First-principles data

compound & case & method & remark & σ_peak (O K-edge absorption, 1st of 4 peaks) [Mb] & O K-edge absorption cross section at the 2nd of 4 peaks [Mb] & O K-edge absorption cross section at the 3rd of 4 peaks [Mb] & O K-edge absorption cross section at the 4th of 4 peaks [Mb] \\
\hline
non-crystalline InGaZnO4 formed by cooling at 270 kelvin per picosecond & O atom (neighbours Ga at 1.87 Å (which has 4 O), Zn at 1.99 Å (5 O), Zn at 2.03 Å (4 O), In at 2.29 Å (5 O)), 1 eV broadening applied, energies calibrated with the experimental ZnO peak, for defect-free quenched realization 8 after reorganising to a lower-energy structure & r2SCAN with a full core hole & not checked against measurements; a learned potential made the glass & 0.86 & 0.92 & 0.95 & 0.39 \\